## one hafnium atom adsorbed on a 1T-phase HfS2 monolayer
DFT (PBEsol) results
remark: the same calculation in r2SCAN+rVV10 missed its lab check on barriers
activation energy for adatom hopping along the easiest direction: 0.887 eV

## hydroxylated β-Ga2O3(010) (5.8 terminal OH/nm², 5.8 bridging OH/nm²), Ga atom (in CH4GaO; bonded to O and C, and to 2 O of the surface) of the adsorbed product of the step O-GaMe2* + H2O → O-GaMe(OH)* + CH4 (earlier: GaMe3 binds at O-H and loses Me as CH4), adsorption density 0.73 nm⁻²
r2SCAN+rVV10 results
remark: the product may have lower forms
internuclear distance of the gallium-oxygen bond: 1.92 Å
internuclear distance of the gallium-carbon bond: 1.93 Å
minimum Ga–O bond distance to the substrate: 1.85 Å
longest Ga–O bond length to the surface: 1.96 Å
height above the topmost non-hydrogen atom of the adsorbate-free surface: -0.1 Å

## NH2/NH-terminated β-Si3N4(0001) (6.0 NH2 nm⁻², 6.0 NH nm⁻²), band of the scissor of NH2 bonded to Hf (mixed with the scissor of NH2 bonded to Hf and Si; 2 modes per cell) at the reacting site after the step N-HfCl2(NH2)* + NH3 → N-HfCl(NH2)2* + HCl (earlier: HfCl4 binds at N-H and loses Cl as HCl, then NH3 replaces the grafted group's Cl with NH2, releasing HCl), 1.5 nm² surface cell
r2SCAN+rVV10 results
remark: the product may have lower forms
band composition (share of the assigned motion): 70 %

## Pt at the Σ3 (111)[1-10] symmetric tilt grain boundary in bcc Mo, one solute atom per 0.69 nm²
DFT (PBEsol) results
remark: only its sign in r2SCAN was checked against measurements
Rice-Wang ΔW_sep per solute, no solute migration to a better surface site after cleavage (< 0 embrittling): 0.07 eV

## α-cristobalite SiO2(101) with 4.9 single silanols per nm², band of the O-H stretch of weakly hydrogen-bonded OH bonded to Si (one mode per cell) at the reacting site after the step O-Mo(NMe2)3* → O-MoH(NMe2)2* + MeN=CH2 (earlier: Mo(NMe2)4 binds at O-H and loses NMe2 as HNMe2), 1.6 nm² cell
DFT (PBEsol) results
remark: not checked against measurements; the product may have lower forms
IIR per cell (E ⊥ surface): 180 km/mol

## amorphous gallium zinc oxide with an atomic Ga:Zn ratio of 1:1, O atom (bonded to 4 Zn; 2.62 Å from the defect) at interstitial H (charge -1; as H on metal; nearest metals Zn at 1.7 Å, Zn at 1.8 Å, Zn at 2.3 Å, Zn at 2.4 Å and Zn at 2.7 Å)
r2SCAN meta-GGA results
remark: such values missed their lab check; a learned potential made the glass; usually not the lowest form at this charge; includes a lasting rearrangement of the glass
C_Q(¹⁷O): -1.28 MHz
EFG asymmetry parameter η: 0.79

## amorphous gallium zinc oxide with an atomic Ga:Zn ratio of 1:2, O atom (bonded to 1 Ga and 2 Zn at 1.86 to 1.94 Å), quenched, defect-free, sample ID 7
HSE06 on r2SCAN geometries results
remark: such values missed their lab check; a learned potential made the glass
C_Q(¹⁷O): 5.12 MHz

## SiO2 on Si0.5Ge0.5(001) biaxially strained to the Si lattice constant, O atom (bonded to 1 Si at 1.53 Å; 0.0 Å from the defect's centre; 5.5 Å into the amorphous SiO2 from the interface) at an O dangling bond (backed by one Si) (charge -1; 5.5 Å into the amorphous SiO2 from the interface) in a stack
HSE06 hybrid DFT results
remark: one small model of the interface; the alloy is an ordered stand-in
ground-state intrinsic atomic orbital charge q_IAO of O: -1.06 e